DFT results

PET-OMAD-S (machine-learned potential) predicts that Sc<sub>3</sub>Bi<sub>2</sub>S (Immm) has a cell volume per atom of 23.0 Å³/atom. DFT (PBEsol) predicts that SiSn (I212121) (remark: without LO-TO splitting) has a highest-frequency Γ mode without LO–TO splitting of 437 cm^-1. r²SCAN+SOC gives In<sub>4</sub>As<sub>3</sub>Sb (R3m) (-1% biaxial strain in the (0001) plane) an energy relative to the unstrained structure of 2.126 meV/atom and an average of the two in-plane principal stresses (tension taken as positive) of -1.147 GPa. DFT (r2SCAN) gives Ni2CuIn (Fm-3m) a cell volume per atom of 12.9 Å³/atom.